Computed values

| Crystal | Symmetry | System | Theory | Remark | Result | observed |
|---|---|---|---|---|---|---|
| Cl4CsK2Tl | P2/m, No. 10 | - | r2SCAN | - | cell parameter a 7.924 angstrom; length of lattice vector b 4.573 angstrom; unit cell dimension c 8.047 angstrom; density ρ 3.358 g/cc; mean nearest-neighbour (NN) spacing 3.188 angstrom; angle β between the conventional lattice vectors a and c 109.1 deg | - |
| Ni2SbSn | P-6m2, No. 187 | - | LDA | - | mean atomic volume 16.3 A^3/atom | - |
| Pb3Se2Te3Zn2 | R3m, No. 160 | - | r2SCAN | - | enthalpy of formation -0.45 eV/atom | - |
| Cl3NaZn | Cmc21, No. 36 | - | RS-DDH | - | calculated band-gap energy 7.20 eV | - |
| BrI3N4Th4 | I4mm, No. 107 | - | vdW-DF-cx | - | calculated band-gap energy 2.55 eV | - |
| CsNa2H2F | Immm | - | r2SCAN | - | ε_s 8.5 | - |
| Ga3In3N8Y2 | P3m1, No. 156 | - | PET-OMAD-S (machine-learned potential) | - | enthalpy of formation -0.53 eV/atom | - |
| SSe5W2Zr | P3m1, No. 156 | - | MS-PBEl | doubtful: it includes the strain energy of another functional's geometry | enthalpy of formation -0.54 eV/atom | - |
| I6K2LaTl | R3, No. 146 | - | PBEsol | - | wavenumber of the lowest-lying optical phonon at the Brillouin zone centre (negative if imaginary) 24.12 cm⁻¹; ε_∞ (isotropic average) 3.840; static refractive index n(0) averaged over directions 1.960; n_e − n_o 0.004 | - |
| AgAl6Co4Rh | I4/mmm, No. 139 | - | r2SCAN | - | density ρ 6.815 g/cc; mean nearest-neighbour (NN) spacing 2.482 angstrom; cell parameter a 3.979 angstrom; unit cell dimension c 18.73 angstrom; mean bond length at the Rh site for 14-fold coordination 2.798 angstrom; mean bond length at the Ag site for 14-fold coordination 2.804 angstrom | - |
| RbRhSe2 | R3m, No. 160 | - | PBEsol | - | average electron effective mass 0.31 m_0 | - |
| Ag4SbSn | P4/mmm, No. 123 | (110)-plane biaxial strain: +1.5%, cell clamped out of plane | PET-MAD-S 1.6 (machine-learned potential) | without LO-TO splitting | highest Γ-point phonon frequency 136 cm⁻¹ | - |
| silver vanadium trioxide | Cm, No. 8 | - | B3PW91 | - | calculated E_g (direct) 3.841 eV | - |
| Ni2PdInSn2 | Imma | - | r2SCAN | - | DOS within ~0.4 eV of E_F 0.383 states/eV per atom; highest Γ-point phonon frequency of the simulation cell 243.2 cm⁻¹; energy of mixing ΔE_mix (reference states: Ni3InSn2 and Pd3InSn2, both in space group P6/mmm) 24.61 meV per atom | - |
| Al2CFe2La2 | C2/m, No. 12 | - | HSE06 | - | DOS within ~0.2 eV of E_F 0.328 states/eV per atom; Voigt–Reuss–Hill shear modulus 44.20 GPa; polycrystalline Young's modulus (Hill) 110.6 GPa; Poisson's ratio from the Hill-averaged bulk and shear moduli 0.252; polycrystalline P-wave velocity 4.841 km/s; transverse acoustic velocity v_T in polycrystalline form 2.789 km/s | - |
| Au2Hf2Pd3Pt | C222, No. 21 | - | vdW-DF2 | - | mean atomic volume 18.4 A^3/atom | - |
| W4Rh | R-3m | on the lattice of Nb4Rh | HSE06 | - | calculated band-gap energy 0.00 eV | - |
| molybdenum mononitride | P63/mmc, No. 194 | - | PBEsol+DMFT | - | highest long-lived on-site d-electron moment in the paramagnetic (PM) phase 0.064 μ_B; maximum instantaneous local moment of a d shell 1.669 μ_B; quasiparticle mass enhancement 1.111 | - |
| F3Na3O3Te | R3, No. 146 | external pressure of 3 GPa | r2SCAN | without LO-TO splitting | highest Γ-point phonon frequency 809 cm⁻¹ | - |
| FNiO2 | C2221, No. 20 | - | PET-OMat-S (machine-learned potential) | - | mean atomic volume 10.7 A^3/atom | - |
| GaLa3O | P4/mmm, No. 123 | - | PBEsol | - | bulk modulus B 58 GPa | - |
| Cu5Mg | P-62m, No. 189 | - | r2SCAN | - | 300 K lattice-scattering resistivity in the basal plane 4.310 μΩ·cm; ρ_ph(300 K) along c 3.031 μΩ·cm; dimensionless electron–phonon coupling λ_el-ph 0.215; electron mean free path (EMFP) at 300 K 22.20 nm | - |
| CuInNi2 | P4/mmm, No. 123 | lattice fixed to that of Pd2CuIn | BLYP | - | DOS within ~0.2 eV of E_F 0.506 states/eV per atom; average electron speed at the Fermi level 3.323 10⁵ m/s; largest local spin magnetic moment μ_spin 0.000 μ_B | - |
| Cd3HgTe4 | Amm2, No. 38 | - | rMGGAC | - | calculated band-gap energy 1.50 eV | Cd0.75Hg0.25Te (alloy, F-43m): optical gap = 1.15 eV (film, electrodeposited as x = 0.72, annealed at 300 C with Hg loss, optical absorption) |
| GeS3SeZr | Cmc21, No. 36 | - | PET-OMat-S+D3(BJ) (machine-learned potential) | - | bulk modulus B 33 GPa | - |
| InRh7 | Fm-3m, No. 225 | - | HSE06 | - | calculated band-gap energy 0.00 eV | - |
| CoFeNi | I4mm, No. 107 | - | r2SCAN | - | elastic modulus C33 297.5 GPa; elastic modulus C44 71.87 GPa; largest local spin magnetic moment μ_spin 2.951 μ_B | - |
| quaternary Heusler CoMnNiSn | F-43m, No. 216 | +0.5% (001) biaxial strain | MACE-MPA-0 (machine-learned potential) | - | mean atomic volume 13.8 A^3/atom | - |
| Ge3S8Sn | P-4, No. 81 | - | vdW-DF | doubtful: it includes the strain energy of another functional's geometry | enthalpy of formation -0.39 eV/atom | - |
| tungstenite (tungsten disulphide) | P63/mmc, No. 194 | -2% (0001) biaxial strain | HSE06+D3(BJ) | - | calculated band-gap energy 1.63 eV | unstrained WS2 (P63/mmc): band gap = 1.4 eV (bulk, indirect) |
| PtS2Te2Ti | P3m1, No. 156 | - | r2SCAN+rVV10 | - | enthalpy of formation -0.89 eV/atom | - |
| SrIrPdGa2 | I-4m2 | - | LDA | - | enthalpy of formation -0.66 eV/atom | - |